Calculations on Mo3PN4 in P-31m with r²SCAN+rVV10 yield an E_form of -0.6 eV atom⁻¹.
Calculations on GaMo3N5 in P31m with r²SCAN yield an E_form of -0.5 eV atom⁻¹.